DFT results

crystal & system & theory & remark & result \\
\hline
amorphous HfO2 with 6.7 OH per nm² & (cyclopentadienyl)tris(dimethylamido)hafnium adsorbed on a full inhibitor layer of aniline (bound by aniline + OH* → C6H6N* + H2O; 4.2 per nm²), 1.19 nm² cell, gas at 10 Pa & transition-state theory on rev-vdW-DF2//r2SCAN+rVV10 & not checked against measurements; one patch of a glass that a learned potential made; with estimated vibrations & log10 θ_mol,eq (fractional, non-reactive) at 250 °C -9.9 \\
gas-phase oxidative addition RhCp + CH3OH → RhH(CH3O)Cp & - & transition-state theory with Eckart tunneling on PBE0-D3(BJ)//ωB97X-D3(BJ) & the same calculation in ωB97M-V missed its lab check on rates; needs a change of spin, so may be far slower; may be far slower at low pressure & base-10 logarithm of the bimolecular rate constant in cm³ molecule⁻¹ s⁻¹ for the singlet path at 100 °C in the high-pressure limit -15.5; base-10 logarithm of the bimolecular rate constant in cm³ molecule⁻¹ s⁻¹ for the singlet path at 200 °C in the high-pressure limit -15.3; base-10 logarithm of the bimolecular rate constant in cm³ molecule⁻¹ s⁻¹ for the singlet path at 300 °C in the high-pressure limit -15.2; base-10 logarithm of the bimolecular rate constant in cm³ molecule⁻¹ s⁻¹ for the singlet path at 400 °C in the high-pressure limit -15.1 \\
monoclinic Hf0.5Zr0.5O2, space group P21/c, doped with antimony (6.25% of cation sites) and containing 1.56% compensating oxygen vacancies & stress-free, one quasi-random Hf15Zr15Sb2O63 cell & DFT-LDA & not checked against measurements & direction-averaged optical permittivity 5.31 \\
In-Ga-Zn oxide (amorphous, 10:1:1 metal atomic ratio) & In atom (bonded to 5 O; to 6 O without the defect; 2.63 Å from the defect) at an O vacancy (charge +2; the missing O was bonded to 3 In and 1 Zn; nearest metals In at 2.5 Å, In at 2.5 Å, In at 2.6 Å, Zn at 2.7 Å and In at 3.3 Å) & r²SCAN & not checked against measurements; a learned potential made the glass; without the cell's charged background, about 0.2 eV higher per unit of positive charge; with the core hole its sign may differ & initial-state In 1s core-level binding energy shift relative to the In average in the defect-free film -0.34 eV; initial-state In 1s core-level binding energy shift relative to the same atom in the defect-free structure 0.04 eV \\
alpha-GaN & Va_{N}-H_{i} pair, charge +1, spin 1/2, about Cs symmetry, nucleus: Ga with 3 N at 1.91 to 1.95 Å, with the most spin, mean of 2 alike & r2SCAN on HSE06 geometries & this charge is never the stable one; the isotropic part lacks core polarization; in a test radical the isotropic part was over 25% off the all-electron value & A_iso(⁶⁹Ga) 813 MHz; dipolar hyperfine coupling T(⁶⁹Ga) (A∥ = A_iso + 2T) 53.5 MHz \\
amorphous Si3N4 with 4.3 NH2 and 4.3 NH per nm², carrying the product of RuO4 → RuO4* (with new covalent bonds) & H2 adsorbed, 1.16 nm² cell & transition-state theory on optB88-vdW//r2SCAN+rVV10 & not checked against measurements; one patch of a glass that a learned potential made; the precursor's own reaction is doubtful; the slab has a lower form & Arrhenius activation energy of molecular desorption at 250 °C 0.02 eV; common logarithm of k_des in s⁻¹ for the molecularly adsorbed species leaving intact at 150 °C 12.7; common logarithm of k_des in s⁻¹ for the molecularly adsorbed species leaving intact at 250 °C 12.7; common logarithm of k_des in s⁻¹ for the molecularly adsorbed species leaving intact at 350 °C 12.7; common logarithm of k_des in s⁻¹ for the molecularly adsorbed species leaving intact at 450 °C 12.7 \\
CF3CO adsorbed on CO-precovered Rh(111) with 4.0 CO per nm² & 1.01 nm² cell & optB88-vdW//rev-vdW-DF2 & the same calculation in rev-vdW-DF2 missed its lab check on clean surfaces & formation energy ΔEf with respect to gaseous H2O, CH4, HF and H2 3.54 eV; change in adsorption energy relative to the clean surface (positive = weaker binding) 0.05 eV \\
Ti at the Σ3 (112)[1-10] symmetric tilt grain boundary (coherent twin) in bcc Mo & substituting for Mo, 8.22 solute atoms per nm² & r2SCAN + Landauer transport & this method missed its lab check on pure metals' clean boundaries; the solute hardly binds there; the solute's site lies off the boundary plane; the solute changed the boundary's structure; may not be converged & solute contribution to the specific grain boundary resistance 0.205 fΩ m²; areal resistance 0.865 fΩ m²; mean electron reflection probability 50.9 %; Landauer conductance per unit area 0.5882 ×10¹⁵ S/m² \\
bare copper(111) & tetrakis(dimethylamido)hafnium adsorbed on a full inhibitor layer of hexanethiol (bound by HexSH → C6H13S* + ½ H2; 6.1 per nm²), less one molecule per cell,, 1.48 nm² cell & optB88-vdW//r2SCAN+rVV10 & not checked against measurements & adsorption energy of the intact molecule, negative when bound -0.82 eV \\
polar orthorhombic (Pca21) ZrO2 with Gd on 6.25% of the cation sites and compensating vacancies on 1.56% of the O sites & (001) film at +1% biaxial strain, one quasi-random Zr30Gd2O63 cell, uniform polarization reversal with the polar and spacer layers swapping roles & r²SCAN & the same calculation in r2SCAN+rVV10 missed its lab check; real films switch at far lower fields & intrinsic coercive field from the maximum slope of the switching path, forward 5.7 MV/cm; intrinsic coercive field from the maximum slope of the switching path, backward 6.1 MV/cm \\
amorphous InZnO_x (In/Zn = 1/1) & O atom (bonded to 1 In and 3 Zn; 3.08 Å from the defect) at an O vacancy holding one H (charge +1; as H on metal; the missing O was bonded to 3 In and 1 Zn; nearest metals Zn at 1.9 Å, In at 2.2 Å, In at 2.6 Å, In at 2.7 Å and Zn at 2.7 Å) & r²SCAN & such values missed their lab check; a learned potential made the glass & ¹⁷O quadrupole coupling constant (C_Q) -1.35 MHz; electric field gradient asymmetry parameter 0.42 \\
Si–O bond cleavage in Si(OH)F2-OSiH3 (a cluster model of SiO2) by F⁻ in aqueous solution & 3 further explicit waters, etchant at 1 mol/L, an alternative to the lowest path found, associative path & ωB97M-V/C-PCM//B3LYP-D4 & this method missed its lab check; rough, as a constrained structure stands in for a saddle & Gibbs free energy barrier at 25 °C (largest rise from the reactants or any preceding minimum) 82.1 kJ mol⁻¹ \\